Calculated properties

strontium copper gallium arsenide (Sr2CuGa2As3) [#187], elements: metals by r2SCAN+rVV10 → lowest E_f (antisite pair) 1.45 eV
Ge12N14O3 [#8] by HSE06 hybrid DFT → calculated electronic band gap 3.70 eV
marcasite-type RuP2 [Pnnm] by r2SCAN meta-GGA → net magnetic moment μ 0.00 Bohr magnetons per atom
MnRh2Zn [Fm-3m] by r2SCAN meta-GGA → maximum atomic magnetic moment μ_max 3.74 μ_B, saturation magnetization 0.00 T, absolute value of the spin polarization at EF 0.00 %, min(E_non-FM) − EFM -158.3 meV per magnetic atom
strontium lanthanum copper nitride (SrLa3Cu2N4) [#38] by r2SCAN meta-GGA → rigidity modulus 55 GPa, elastic modulus 140 GPa
TiMnFe4Si2 [P4/mmm] by r2SCAN meta-GGA → maximum atomic magnetic moment μ_max 2.79 μ_B, saturation magnetization 0.00 T, absolute value of the spin polarization at EF 0.00 %, min(E_non-FM) − EFM -11 meV per magnetic atom
ClNZn2 [#33], (100) slab by r2SCAN meta-GGA → E_vac − E_VBM 5.85 eV
MnFe6Si [Cmmm] by r2SCAN meta-GGA → rigidity modulus 70 GPa, elastic modulus 183 GPa
nickel copper zinc antimonide (NiCu2ZnSb2) [#24], (012) slab by r2SCAN meta-GGA (remark: on (012), next to Cu, Ni and Zn) → r²SCAN co-adsorption energy of adjacent H2 fragments -0.05 eV
AgInSi2As4 [I-4] by r2SCAN+rVV10 → rigidity modulus 35 GPa, elastic modulus 90 GPa
luzonite-type As4Ga3In by HSE06 hybrid DFT → calculated Eg (direct) 1.00 eV; vs experimental value: In0.25Ga0.75As (alloy, F-43m): band gap 1.18 eV (film, strained on GaAs, optical measurement)
AsGa2InS4Zn [#1] by r2SCAN+rVV10 → mass density 4.28 g cm⁻³, cohesive energy per atom 3.61 eV/atom
scandium aluminum silicide (Sc2AlSi2) [#127] by r2SCAN meta-GGA → net magnetic moment μ 0.00 Bohr magnetons per atom
Ta-Mo-Ni compound Ta3MoNi2 [#42] by r2SCAN meta-GGA → B0 240 GPa
CrTa2Re2O15 [P-1] by r2SCAN+rVV10 → calculated electronic band gap 1.47 eV
CoTe3 [Pnnm] by r2SCAN+rVV10 → B0 63 GPa
SSeSn2 [#8] by HSE06 hybrid DFT → calculated electronic band gap 0.96 eV
Co8CuGa6LiNi8O32 [#115] by r2SCAN meta-GGA (remark: the magnetic order is undecided) → maximum atomic magnetic moment μ_max 1.47 μ_B, saturation magnetization 0.26 T, absolute value of the spin polarization at EF 100 %, min(E_non-FM) − EFM 3 meV per magnetic atom
lutetium bismuth sulfide (Lu3BiS6) [#206] by r2SCAN meta-GGA → B0 70 GPa
NdTeF [P4/nmm] by r2SCAN+rVV10 → mass density 7.28 g cm⁻³, decomposition energy ΔEd (compound minus competing phases) 35 meV atom⁻¹
aluminum arsenate (AlAsO4) [#65] by DD-RSH-CAM with spin-orbit coupling → calculated lowest direct band-to-band transition energy minus band gap in DD-RSH-CAM 0.00 eV
Ni3Zn2B [P4132] by r2SCAN meta-GGA → volume 10.5 Å^3/atom
V-Pt-Zn compound V5PtZn2 [#115] by r2SCAN meta-GGA (remark: the magnetic order is undecided) → net magnetic moment μ 0.05 Bohr magnetons per atom
Al10F2MgNa2O16 [#156] by HSE06 hybrid DFT → calculated electronic band gap 5.68 eV
NNaS25Ta4Ti9 [#1] by r2SCAN meta-GGA → volume 21.9 Å^3/atom
potassium sodium oxide (KNaO) [#129] by r2SCAN meta-GGA → B0 43 GPa
titanium(IV) nitride (Ti3N4) [#176] by r2SCAN meta-GGA → formation enthalpy -1.53 eV/atom
B6Ba3Ca5LiN12Na [#8], (010) slab by r2SCAN meta-GGA → E_surf 1.32 J m⁻²
Be4BO4N [R3m] by HSE06+D3 → volume 6.4 Å^3/atom
calcium gadolinium lutetium oxide (CaGdLuO4) [#62] by HSE06 hybrid DFT → calculated electronic band gap 4.53 eV
lead vanadium oxide (PbVO3) [#99], (201) slab by r2SCAN+rVV10 (remark: may be polar) → E_surf 0.99 J m⁻²
nickel platinum iridium oxide (Ni2PtIrO8) [#65] by r2SCAN meta-GGA → volume 10.2 Å^3/atom